First-principles data

crystal & symmetry & case & method & remark & result \\
\hline
NaGaTe2 & I4/mcm & - & r2SCAN & - & mass density 4.96 g/cm3; energy relative to the most stable decomposition products 8 meV atom⁻¹; cohesive energy of the solid 2.83 eV/atom \\
Nb$_{4}$N$_{5}$ & P$\bar{4}$m2, no. 115 & - & r2SCAN & - & net magnetization 0.0 Bohr magnetons per atom \\
TaAsO$_{4}$ & Cc, no. 9 & - & HSE06 & - & calculated lowest direct bandgap 4.13 eV; calculated fundamental gap including spin–orbit effects 4.12 eV \\
Ta$_{3}$In$_{3}$C$_{2}$ & P$\bar{3}$m1, no. 164 & - & r2SCAN & - & volume per atom 17 Å³/atom \\
Ca$_{3}$Mg$_{8}$RuRh$_{3}$ & I4/mmm, no. 139 & neutral V$_{\mathrm{Rh}}$ & r2SCAN & - & net moment change per monovacancy (ΔM$_{vac}$) 0.47 Bohr magnetons \\
HgCd$_{35}$Te$_{28}$Se$_{8}$ & P$\bar{4}$m2, no. 115 & - & r2SCAN+rVV10 & - & shear elastic modulus 13 GPa; modulus of elasticity 36 GPa \\
NaHf$_{2}$TaN$_{4}$ & P6$_{3}$/mmc, no. 194 & - & r2SCAN & - & net magnetization 0.0 Bohr magnetons per atom \\
NaSr$_{4}$B$_{3}$N$_{6}$ & Im$\bar{3}$m, no. 229 & - & r2SCAN+rVV10 & - & calculated bandgap 2.5 eV \\
Hf$_{3}$TaOs$_{2}$N & Fd$\bar{3}$m, no. 227 & (100) slab & r2SCAN & - & surface formation energy 2.9 J m⁻² \\
SrCa$_{3}$SnSi & R$\bar{3}$m, no. 166 & - & HSE06 & - & calculated lowest direct bandgap 0.75 eV; calculated fundamental gap including spin–orbit effects 0.73 eV; mass density 2.80 g/cm3; energy relative to the most stable decomposition products 61 meV atom⁻¹ \\
InGa$_{2}$P$_{3}$ & Cc, no. 9 & - & r2SCAN & - & formation energy per atom -0.5 eV/atom \\
WTe$_{2}$ & Pnma, no. 62 & - & r2SCAN+D4 & - & net magnetization 0.0 Bohr magnetons per atom \\
TlGaTi$_{4}$O$_{10}$ & I4/m, no. 87 & - & HSE06 & - & calculated fundamental gap including spin–orbit effects 3.55 eV \\
CaPbAlTaO$_{6}$ & R3, no. 146 & - & r2SCAN & - & formation energy per atom -2.9 eV/atom \\
Ti$_{16}$Os$_{16}$Ir$_{16}$Ga$_{15}$Ge & Fmm2, no. 42 & - & r2SCAN & - & formation energy per atom -0.7 eV/atom \\
Co$_{2}$Be$_{3}$Si & P4mm, no. 99 & - & r2SCAN & the magnetic order is undecided & max. atomic moment 0.63 Bohr magnetons; volume magnetization μ$_{0M}$ 0.13 T; magnitude of the spin polarization at the Fermi level 32 %; ferromagnetic stabilization energy relative to the lowest competing magnetic order 0.0 meV per magnetic atom \\
Ba$_{6}$Ti$_{3}$Te$_{2}$O$_{18}$ & R$\bar{3}$m, no. 166 & (0001) slab & r2SCAN & - & surface formation energy 0.5 J m⁻² \\
ThPd$_{3}$ & R$\bar{3}$m, no. 166 & - & r2SCAN & - & shear elastic modulus 50 GPa; modulus of elasticity 135 GPa \\
Zn$_{5}$Al$_{9}$ & R$\bar{3}$m, no. 166 & - & r2SCAN & - & net magnetization 0.0 Bohr magnetons per atom \\
Ag$_{2}$BeSiTe$_{4}$ & I$\bar{4}$, no. 82 & - & r2SCAN & - & shear elastic modulus 20 GPa; modulus of elasticity 53 GPa \\
LaOI & P4/nmm, no. 129 & - & PBEsol, at the ground state's structure & - & estimated energy separation from the Ce³⁺ 5d state to the conduction band minimum 0.61 eV \\
Fe$_{3}$Co$_{2}$Ge$_{3}$ & P6$_{3}$/mcm, no. 193 & - & r2SCAN & - & volume per atom 12 Å³/atom \\
NbSe$_{2}$Br$_{2}$ & C2/m, no. 12 & (001) slab, against: TiO2 & r2SCAN+rVV10 & - & semilocal IP 5.39 eV; CBM depth below vacuum (semi-local functional) 4.26 eV \\
Rb$_{2}$Cr$_{4}$O$_{13}$ & P2$_{1}$/c, no. 14 & - & r2SCAN & - & bulk elastic modulus 15 GPa \\